[r2SCANh] rhombohedral KInO2 (R-3m, no. 166): optical dielectric constant = 3.46, lowest Γ-point optical vibrational wavenumber = 117 cm^-1, highest zone-centre phonon wavenumber with the longitudinal-optical (LO) correction = 536 cm^-1
[HSE06, on the structure from r2SCAN+U] orthorhombic MgV4O10 (Amm2, no. 38): optical dielectric constant = 3.61
[r2SCANh] WO3 (P4/nmm): optical dielectric constant = 5.33, lowest Γ-point optical vibrational wavenumber = -177 cm^-1, highest zone-centre phonon wavenumber with the longitudinal-optical (LO) correction = 1077 cm^-1 [experiment: WO3 (P21/c): electronic permittivity 5 (300 K)]
[DFT-r2SCAN] natisite-type Li2TiSiO5: optical dielectric constant = 3.34, min. optical phonon freq. = -27 cm^-1, highest zone-centre phonon wavenumber with the longitudinal-optical (LO) correction = 1054 cm^-1
[HSE06, on the structure from r2SCAN] rhombohedral Ca3FeRhO6 (R-3c, no. 167): optical dielectric constant = 4.60
[HSE06, on the structure from r2SCAN+U] NaCaMgFeSi4O12 (C2): optical dielectric constant = 2.96
[HSEsol] tetragonal ordered MgSe0.8S0.2 (I-4m2, no. 119): optical dielectric constant = 4.20, lowest Γ-point optical vibrational wavenumber = 56 cm^-1, highest zone-centre phonon wavenumber with the longitudinal-optical (LO) correction = 382 cm^-1
[PBE0] ZrSnF6 (P2/c): optical dielectric constant = 2.70, lowest Γ-point optical vibrational wavenumber = 54 cm^-1, highest zone-centre phonon wavenumber with the longitudinal-optical (LO) correction = 591 cm^-1
[HSE06, on the structure from r2SCAN] Gd3GaS6 (Cmc21): optical dielectric constant = 5.74
[DFT-r2SCAN] ZnSe: optical dielectric constant = 6.40, lowest Γ-point optical vibrational wavenumber = 204 cm^-1, highest zone-centre phonon wavenumber with the longitudinal-optical (LO) correction = 248 cm^-1, average frequency ω_avg of the polar lattice vibrations = 204 cm^-1 [experiment: electronic permittivity 5.7]
[r2SCANh] monoclinic CaGa2O4: optical dielectric constant = 3.12, lowest Γ-point optical vibrational wavenumber = 56 cm^-1, highest zone-centre phonon wavenumber with the longitudinal-optical (LO) correction = 802 cm^-1
[r2SCANh] rhombohedral ErBiO3 (R3c, no. 161): optical dielectric constant = 4.57, lowest Γ-point optical vibrational wavenumber = 75 cm^-1, highest zone-centre phonon wavenumber with the longitudinal-optical (LO) correction = 645 cm^-1
[r2SCAN0] SrAl4O7 (C2/c): optical dielectric constant = 2.52, lowest Γ-point optical vibrational wavenumber = 103 cm^-1, highest zone-centre phonon wavenumber with the longitudinal-optical (LO) correction = 1043 cm^-1
[DFT-HSE06] Ga2Si2O7 (P21/c): optical dielectric constant = 2.93, lowest Γ-point optical vibrational wavenumber = 101 cm^-1, highest zone-centre phonon wavenumber with the longitudinal-optical (LO) correction = 1236 cm^-1
[r2SCANh] cubic ordered In0.25Al0.75As (P-43m, no. 215): optical dielectric constant = 8.57, lowest Γ-point optical vibrational wavenumber = 78 cm^-1, highest zone-centre phonon wavenumber with the longitudinal-optical (LO) correction = 389 cm^-1
[HSE06, on the structure from r2SCAN+U] triclinic NiVO3 (P-1, no. 2): optical dielectric constant = 5.72
[DFT-HSE06] Na2MgSi3O8 (P21): optical dielectric constant = 2.29, lowest Γ-point optical vibrational wavenumber = 68 cm^-1, highest zone-centre phonon wavenumber with the longitudinal-optical (LO) correction = 1180 cm^-1
[DFT-HSE06] monoclinic Al2Te4O11 (P21/c, no. 14): optical dielectric constant = 3.64, lowest Γ-point optical vibrational wavenumber = -31 cm^-1, highest zone-centre phonon wavenumber with the longitudinal-optical (LO) correction = 889 cm^-1
[DFT-r2SCAN] tetragonal AgInGeSe4 (I-4, no. 82): optical dielectric constant = 7.88
[PBE0] orthorhombic CaHf4N6 (Cmcm, no. 63): optical dielectric constant = 7.37, lowest Γ-point optical vibrational wavenumber = 39 cm^-1, highest zone-centre phonon wavenumber with the longitudinal-optical (LO) correction = 871 cm^-1
[DFT-r2SCAN] triclinic CuGe12Si16P3 (P1, no. 1): optical dielectric constant = 14.91, lowest Γ-point optical vibrational wavenumber = 79 cm^-1, highest zone-centre phonon wavenumber with the longitudinal-optical (LO) correction = 500 cm^-1, maximum principal static relative permittivity = 15.4
[r2SCANh] rhombohedral Ba3ZnO4 (R-3c, no. 167): optical dielectric constant = 3.80, lowest Γ-point optical vibrational wavenumber = 60 cm^-1, highest zone-centre phonon wavenumber with the longitudinal-optical (LO) correction = 600 cm^-1
[DFT-r2SCAN] monoclinic Zn3Mo2O9 (P21/m, no. 11): optical dielectric constant = 3.49, lowest Γ-point optical vibrational wavenumber = 60 cm^-1, highest zone-centre phonon wavenumber with the longitudinal-optical (LO) correction = 1006 cm^-1
[HSE06, on the structure from r2SCAN+U] double perovskite NiMnSc2O6: optical dielectric constant = 5.54
[DFT-r2SCAN] monoclinic ScP3O9 (Cc, no. 9): optical dielectric constant = 2.63, lowest Γ-point optical vibrational wavenumber = 54 cm^-1, highest zone-centre phonon wavenumber with the longitudinal-optical (LO) correction = 1336 cm^-1, average frequency ω_avg of the polar lattice vibrations = 353 cm^-1
[r2SCANh] monoclinic ordered Sr0.25Ca0.75HfO3 (Pm, no. 6): optical dielectric constant = 3.91, lowest Γ-point optical vibrational wavenumber = 89 cm^-1, highest zone-centre phonon wavenumber with the longitudinal-optical (LO) correction = 809 cm^-1
[r2SCAN0] monoclinic CaGa4O7 (C2/c, no. 15): optical dielectric constant = 2.88, lowest Γ-point optical vibrational wavenumber = 88 cm^-1, highest zone-centre phonon wavenumber with the longitudinal-optical (LO) correction = 870 cm^-1
[DFT-r2SCAN] monoclinic SiS2 (P21/c, no. 14): optical dielectric constant = 4.36
[HSEsol] beta-Mg2Si: optical dielectric constant = 12.92, lowest Γ-point optical vibrational wavenumber = 267 cm^-1, highest zone-centre phonon wavenumber with the longitudinal-optical (LO) correction = 358 cm^-1 [experiment: electronic permittivity 13.3]
[DFT-r2SCAN] tetragonal CdMoTeO6 (P-421m, no. 113): optical dielectric constant = 4.41, lowest Γ-point optical vibrational wavenumber = 41 cm^-1, highest zone-centre phonon wavenumber with the longitudinal-optical (LO) correction = 979 cm^-1, out-of-plane static dielectric constant = 7.24
[DFT-HSE06] orthorhombic ZnSiN2 (Pna21): optical dielectric constant = 4.61, lowest Γ-point optical vibrational wavenumber = 147 cm^-1, highest zone-centre phonon wavenumber with the longitudinal-optical (LO) correction = 1035 cm^-1
[r2SCANh] PbGa2O5 (Cmcm): optical dielectric constant = 4.27, lowest Γ-point optical vibrational wavenumber = 60 cm^-1, highest zone-centre phonon wavenumber with the longitudinal-optical (LO) correction = 781 cm^-1